Calculated properties

| compound | space group | system | functional | remark | result |
|---|---|---|---|---|---|
| gas-phase ion-pair formation e⁻ + SbCl2(OEt) → SbCl(OEt)⁺ + Cl⁻ + e⁻ | - | - | B2GP-PLYP-D3(BJ)//ωB97X-D3(BJ) | not checked against measurements | Eth (thermochemical, 0 K) 7.45 eV |
| LaCuPb | P63/mmc | r2SCAN structure | LAK | - | mean Fermi velocity vF 5.28 ×10⁵ m/s |
| Cu(dmap)2 adsorbed on Al-terminated θ-CuAl2(001) precovered with 1.6 dmap per nm² | - | 1.83 nm² cell, dmap: 1-dimethylamino-2-propoxide | rev-vdW-DF2 | the layer rearranges into a higher form than its reference, and a lower one may exist | maximum C–N bond distance in the adsorbate 1.49 Å; adsorbate Cu–N bond length 2.16 Å |
| interstitial Cl in amorphous In-Ga-Zn-O with an In:Ga:Zn atomic ratio of 1:2:1 | - | charge -1, as a chloride ion, with Cl bonded to Zn at 2.27 Å, Zn at 2.67 Å | r²SCAN | a learned potential made the glass | harmonic frequency of the defect's highest localized mode with the host clamped 282 cm⁻¹; Bader charge on that Cl atom -0.69 e |
| amorphous In-Ga mixed oxide with a molar In-to-Ga ratio of 1:1 | - | Ga atom (bonded to 5 O; 2.79 Å from the defect) at interstitial H (charge -1; as a hydroxyl; nearest metals Ga at 2.5 Å, In at 2.6 Å, Ga at 2.8 Å, In at 3.2 Å and In at 3.3 Å) | r²SCAN | such values missed their lab check; a learned potential made the glass; metals trap two of the electrons, and in HSE06 such forms are almost never as stable as charge +1 | ⁷¹Ga NMR quadrupolar coupling parameter C_Q 17.4 MHz; EFG tensor asymmetry 0.82 |
| amorphous InGaZnO4 cooled from the melt at 3 K/ps | - | Ga atom (bonded to 4 O; 3.72 Å from the defect) at an O vacancy (charge +2; the missing O was bonded to 3 In; nearest metals In at 2.2 Å, In at 2.3 Å, In at 2.4 Å, Zn at 2.8 Å and Ga at 3.4 Å) | r²SCAN | not checked against measurements; a learned potential made the glass; includes a lasting rearrangement of the glass; without the cell's charged background, about 0.2 eV higher per unit of positive charge; with the core hole its sign may differ | initial-state Ga 1s core-level binding energy shift relative to the Ga average in the defect-free film 0.32 eV; ΔEB(Ga 1s, initial state) with respect to the same site in the defect-free cell 0.07 eV |
| interstitial H near the interface of HfO2/SiO2 on Si0.75Ge0.25(001) strained to Si | - | 6.6 Å into the Si0.75Ge0.25 from interface 4, the lower (001) face of Si0.75Ge0.25 against SiO2, bonded to 2 Si at charge +1, bonded to 1 Si at charge -1 | HSE | one site in one model; a metastable level; this method missed its lab check | (0/-1) charge transition level above the VBM of Si0.75Ge0.25 0.31 eV; E_CBM(Si0.75Ge0.25) − ε(0/-1) 0.60 eV; 0/-1 CTL referenced to the VBM of amorphous HfO2 3.79 eV; E_CBM(a-HfO2) − ε(0/-1) 1.77 eV; 0/-1 CTL referenced to the VBM of amorphous SiO2 4.36 eV; E_CBM(a-SiO2) − ε(0/-1) 3.11 eV |
| H-covered Si(110) | - | reaction GeH3SiH3(g) + H* → SiH3* + GeH4(g) (exchange with a surface group; the molecule's Si atom gives one of its own H atoms to the leaving group, and takes the surface's) at a surface Si atom, 1.25 nm² cell | r2SCAN+rVV10 | its k-points omit Γ, so the gap may be too wide | slab LUMO energy relative to vacuum after the reaction step (any gaseous product removed) -3.26 eV |
| pristine iridium (111) substrate | - | Si atom (bonded to 2 N and 2 C) of intact adsorbed SiMe2(NMe2)2, surface coverage 0.98 nm⁻² | r2SCAN ΔSCF on r2SCAN+rVV10 geometries | its lab check passed, but had no case like this; the hole is probably overscreened in this small cell | Si 2p3/2 BE (vs. EF, one-point calibration to experiment) 101.79 eV |
| single Ru adatom on Ru(0001), with a full layer of H in fcc hollows | - | - | transition-state theory on r2SCAN+rVV10 | this method missed its lab check on barriers; the adatom is metastable, as it's lower once it enters or rearranges the surface; it has partly or wholly broken a bond of the surface; functionals disagree on its spin | hopping rate per path in the easiest direction at 25 °C 1.6e+06 s⁻¹; hopping rate per path in the easiest direction at 100 °C 2.6e+07 s⁻¹; hopping rate per path in the easiest direction at 250 °C 6.5e+08 s⁻¹; hopping rate per path in the easiest direction at 400 °C 3.8e+09 s⁻¹ |
| monoclinic HfO2 | #14 | H interstitial complexed with the N interstitial (H_i–N_i), overall spin moment 0 μB when the defect charge is +2, 1 μB when it is +1, metastable arrangement when it is +2 | DD-r2SCAN | a lower electronic state was found; one charge is never the lowest (negative U); from an extrapolated curve; such values missed their lab check | energy released on relaxing charge state +1 from the equilibrium geometry of charge state +2 to its own 5.07 eV |
| In-Ga-Zn oxide (amorphous, 2:1:2 metal atomic ratio) | - | H atom (of a hydroxyl; nearest O at 0.995 and 1.67 Å; its O has Zn at 2.10 Å (which has 4 O), In at 2.19 Å (6 O), In at 2.19 Å (5 O)) at interstitial H (charge -1; as a hydroxyl; nearest metals In at 2.6 Å, Zn at 2.7 Å, In at 2.7 Å, In at 2.7 Å and In at 2.8 Å) | r²SCAN | such values missed their lab check, which had only other elements; a learned potential made the glass; it may ionize in a larger cell; metals trap two of the electrons, and in HSE06 such forms are almost never as stable as charge +1; includes a lasting rearrangement of the glass | ²H quadrupole coupling constant C_Q 0.201 MHz; EFG tensor asymmetry 0.07 |